With r²SCAN + SOC, we obtain for electrons in Ca5Al2P6 (Pbam) (remark: The undoped crystal's own electrons and holes change the coefficient by 10 μV/K or more up to 10¹⁹ per cm³ at 900 K, and the second set's often at heavier doping and lower temperature too. Those values hang on the gap, and on giving electrons and holes the same relaxation time. r2SCAN usually makes a gap too narrow. HSE06 gives these bands a gap of 1.19 eV) a Seebeck coefficient α for a doping density of 1e+18/cm³ at 600 K of -564 μV K⁻¹, a Seebeck coefficient α for a doping density of 1e+19/cm³ at 600 K of -371 μV K⁻¹, a Seebeck coefficient α for a doping density of 1e+20/cm³ at 600 K of -184 μV K⁻¹ and a Seebeck coefficient α for a doping density of 1e+21/cm³ at 600 K of -36 μV K⁻¹. Calculations on hole carriers in O3-NaScO2 with HSE06 + SOC yield a Seebeck coefficient α for a doping density of 1e+18/cm³ at 600 K of 804 μV K⁻¹, a Seebeck coefficient α for a doping density of 1e+19/cm³ at 600 K of 606 μV K⁻¹, a Seebeck coefficient α for a doping density of 1e+20/cm³ at 600 K of 408 μV K⁻¹ and a Seebeck coefficient α for a doping density of 1e+21/cm³ at 600 K of 219 μV K⁻¹. Calculations on electrons in Ge2SeS (Pmc21) with r²SCAN + SOC yield a Seebeck coefficient α for a doping density of 1e+18/cm³ at 600 K of -645 μV K⁻¹, a Seebeck coefficient α for a doping density of 1e+19/cm³ at 600 K of -448 μV K⁻¹, a Seebeck coefficient α for a doping density of 1e+20/cm³ at 600 K of -258 μV K⁻¹ and a Seebeck coefficient α for a doping density of 1e+21/cm³ at 600 K of -95 μV K⁻¹. With HSE06 + SOC, we obtain for electrons in the conduction band of boron (Pnnm) a Seebeck coefficient α for a doping density of 1e+18/cm³ at 600 K of -655 μV K⁻¹, a Seebeck coefficient α for a doping density of 1e+19/cm³ at 600 K of -457 μV K⁻¹, a Seebeck coefficient α for a doping density of 1e+20/cm³ at 600 K of -263 μV K⁻¹ and a Seebeck coefficient α for a doping density of 1e+21/cm³ at 600 K of -94 μV K⁻¹.